{"formula": "Ta-doped ZnO (P63mc, 2.78% of Zn sites substituted, 1.2×10²¹ cm⁻³)", "case": "periodic dopant array, charge state q = 0, cell fixed to the undoped r2SCAN lattice, local symmetry 3m, no SOC", "xc": "TASK on r2SCAN geometries", "remark": "not checked against measurements; its carriers are neither clearly free nor bound", "theoretical average in-gap impurity band energy relative to the VBM [eV]": 1.50, "theoretical E_bottom(in-gap impurity band) − E_V [eV]": 1.12, "theoretical top of the impurity band in the band gap, measured from the valence band maximum [eV]": 1.60, "occupied fraction of the impurity-derived gap states [%]": 100, "fraction of the in-gap impurity band localized on Ta [%]": 3, "total projected weight of the in-gap impurity states on Ta's neighbors [%]": 2}
{"formula": "rhombohedral InGaZnO4 (R3m) with Sn substituting for 25% of the Zn (3.1×10²¹ dopants per cm³)", "case": "Ga/Zn layer-ordered crystal, periodic neutral dopants, pristine r2SCAN cell, no SOC", "xc": "TASK on r2SCAN geometries", "remark": "not checked against measurements", "theoretical average in-gap impurity band energy relative to the VBM [eV]": 2.99, "theoretical E_bottom(in-gap impurity band) − E_V [eV]": 1.99, "theoretical top of the impurity band in the band gap, measured from the valence band maximum [eV]": 3.29, "occupied fraction of the impurity-derived gap states [%]": 100, "fraction of the in-gap impurity band localized on Sn [%]": 30, "total projected weight of the in-gap impurity states on Sn's neighbors [%]": 48}